{"formula": "Ni3CuAl2", "sg": "P4/mmm", "case": "(110) surface, 6.1 Å film", "xc": "HSE06", "work function φ [eV]": 4.9}
{"formula": "(0001)-oriented Rh2Pt surface", "sg": "P-3m1", "case": "film thickness 13.2 Å", "xc": "WC", "average DOS within approximately ±0.2 eV of the Fermi level [states/eV per atom]": 1.759}
{"formula": "ordered Ta0.5Nb0.5W3", "sg": "Imm2", "xc": "HSE12s", "average DOS within approximately ±0.2 eV of the Fermi level [states/eV per atom]": 0.306}
{"formula": "Cr3Si-type Nb3Al", "case": "Cu_Nb, 1-in-24 replacement", "xc": "r2SCAN", "unit cell dimension a [Å]": 5.167, "average nearest-neighbor distance at the 14-coordinate dopant site [Å]": 3.008, "atomic volume change ΔΩ/Ω0 [%]": -0.888}
{"formula": "4H-BaCrO3", "sg": "P6_3/mmc", "case": "neutral V_Ba (site 1 of 2), 40 atoms per supercell", "xc": "PBEsol", "remark": "not the ground state", "average DOS within approximately ±0.4 eV of the Fermi level [states/eV per atom]": 0.444, "spin polarization near the Fermi level [%]": 81.26, "total magnetization of the cell [μB]": 13.99, "largest local magnetic moment (spin contribution) [μB]": 1.614}
{"formula": "Ag", "case": "In_Ag, 1-in-27 replacement", "xc": "r2SCAN", "unit cell dimension a [Å]": 4.118, "average nearest-neighbor distance at the 12-coordinate dopant site [Å]": 2.930, "atomic volume change ΔΩ/Ω0 [%]": 1.074}
{"formula": "ScFeAl", "sg": "Amm2", "xc": "r2SCAN", "unit cell dimension a [Å]": 8.431, "cell length b [Å]": 5.201, "c-axis length [Å]": 8.867}
{"formula": "RbLiTeCl6", "sg": "P312", "case": "(11-20) surface, 6.6 Å film", "xc": "HSE06", "mean nearest-neighbour distance [Å]": 2.435, "slab thickness between the outermost nuclei [Å]": 5.399, "minimum nearest-neighbour distance [Å]": 2.164}
{"formula": "V4N", "sg": "Pm-3m", "xc": "PET-OMAD-S (machine-learned potential)", "vL (polycrystal) [km s⁻¹]": 7.001, "transverse wave speed cT in a polycrystalline solid [km s⁻¹]": 2.987, "θD^el [K]": 443.3}
{"formula": "L12 NbRu3", "case": "W_Nb, 1-in-8 replacement", "xc": "AM05", "average DOS within approximately ±0.4 eV of the Fermi level [states/eV per atom]": 1.076}
{"formula": "TiRhCo4", "sg": "F-43m", "xc": "r2SCAN", "remark": "doubtful", "unit cell dimension a [Å]": 6.632}
{"formula": "ordered InP0.5As0.25Sb0.25", "sg": "Pm", "xc": "B3LYP", "calculated largest spacing between adjacent energy levels near the Fermi level [eV]": 0.533, "calculated energy separation between the highest filled and lowest empty states [eV]": 0.533}
{"formula": "Hf4MoC5", "sg": "R-3m", "case": "Y substituting for Hf (site 1 of 2), 1 in 16", "xc": "r2SCAN", "remark": "doubtful: the cells may differ in a second way, such as a distortion that only some of them made, so their differences needn't come from the stated change", "average DOS within approximately ±0.4 eV of the Fermi level [states/eV per atom]": 0.228}
{"formula": "(10-10)-oriented CoAl6Ge2 surface", "sg": "P-62m", "case": "film thickness 23.0 Å", "xc": "HSE06", "calculated energy gap [eV]": 0.0}
{"formula": "VRh5", "case": "(010) film, around 11 angstroms thick, outermost rhodium swapped out for iridium", "xc": "LDA", "work function φ [eV]": 5.5}
{"formula": "MgBeSi2P4", "sg": "I-4", "case": "Au_Mg, 1-in-4 replacement", "xc": "PBEsol", "ΔE_sub [eV]": 1.3}